Computed values

Nb13Zr3 (Pm-3m) by r²SCAN → G-modulus 20.6 GPa, Young's modulus (Y) 59 GPa
Hf2HgC (P63/mmc) by PBEsol → G-modulus 81 GPa, Young's modulus (Y) 204 GPa
Ta9As (Cmcm) by r2SCAN+rVV10 → G-modulus 71 GPa, Young's modulus (Y) 192 GPa
CdLi2SiTe4 (I-4) by r²SCAN → G-modulus 12 GPa, Young's modulus (Y) 31 GPa
V3ZnMgPb2KO12 (I41/a) by r2SCAN+U → G-modulus 45 GPa, Young's modulus (Y) 118 GPa
MgLi2Se2 (R3m) by r2SCAN+rVV10 → G-modulus 18 GPa, Young's modulus (Y) 48 GPa
AuCuNa2O4 (P2/m) by r2SCAN+U → G-modulus 32 GPa, Young's modulus (Y) 84 GPa
Mo2MgN3 (P63/mmc) by r²SCAN → G-modulus 182 GPa, Young's modulus (Y) 450 GPa
BaGe2O5 (Cmce) by r²SCAN → G-modulus 63 GPa, Young's modulus (Y) 159 GPa
Fe2BiGdO6 (Pm) by r²SCAN → G-modulus 58 GPa, Young's modulus (Y) 150 GPa
AlZnAsTe (Pmn21) by r²SCAN → G-modulus 34 GPa, Young's modulus (Y) 86 GPa
half-Heusler LiCdAs (F-43m) by r²SCAN → G-modulus 34 GPa, Young's modulus (Y) 84 GPa
Ir4Ga3As3Se6 (R-3) by r2SCAN+rVV10 → G-modulus 73 GPa, Young's modulus (Y) 183 GPa
TiCl2 (Cmcm) by r2SCAN+U+rVV10 → G-modulus 16 GPa, Young's modulus (Y) 39 GPa
AgCdInSiP2S2 (P-421m) by r²SCAN → G-modulus 24 GPa, Young's modulus (Y) 63 GPa
BaI2O6 (Pa-3) by r²SCAN → G-modulus 5 GPa, Young's modulus (Y) 12 GPa
BiSnGa (R3m) by r2SCAN+rVV10 → G-modulus 18 GPa, Young's modulus (Y) 48 GPa
InHfScN (P63mc) by PBEsol → G-modulus 92 GPa, Young's modulus (Y) 223 GPa
Li4Nd3Ge4 (Immm) by r²SCAN → G-modulus 48 GPa, Young's modulus (Y) 114 GPa
ReWVSe3S3 (P63) by r2SCAN+rVV10 → G-modulus 30 GPa, Young's modulus (Y) 75 GPa
CaMg2(PO4)2 (P-3) by r²SCAN → G-modulus 33 GPa, Young's modulus (Y) 87 GPa
TaSc4N5 (C2/m) by r²SCAN → G-modulus 183 GPa, Young's modulus (Y) 439 GPa
GaInP2 (P-4m2) by r²SCAN → G-modulus 43 GPa, Young's modulus (Y) 109 GPa
TaRaO3 (Pm-3m) by r²SCAN → G-modulus 104 GPa, Young's modulus (Y) 265 GPa
NbTiCa2O6 (P21/c) by r2SCAN+rVV10 → G-modulus 100 GPa, Young's modulus (Y) 254 GPa
Hg4Zr3Er (Im-3m) by r²SCAN → G-modulus 29.5 GPa, Young's modulus (Y) 80.8 GPa
BaPbHf2B4O12 (R32) by r²SCAN → G-modulus 40 GPa, Young's modulus (Y) 106 GPa
TiO2 (C2/m) by r²SCAN → G-modulus 40 GPa, Young's modulus (Y) 104 GPa [experiment: TiO2 (phase not stated): shear modulus = 112 GPa; TiO2 (tetragonal): Young's modulus = 287 GPa (polycrystal, 293 K)]
Nb3InS6 (P6322) by r²SCAN → G-modulus 36 GPa, Young's modulus (Y) 85 GPa
WZrO4 (I41/amd) by r2SCAN+U → G-modulus 143 GPa, Young's modulus (Y) 366 GPa
half-Heusler BiPdLa by r²SCAN → G-modulus 35 GPa, Young's modulus (Y) 90 GPa [experiment: Young's modulus = 83 GPa (half-Heusler, polycrystal, spark plasma sintered, PEM)]
Pt2TiO4 (I41/amd) by r2SCAN+U → G-modulus 29 GPa, Young's modulus (Y) 80 GPa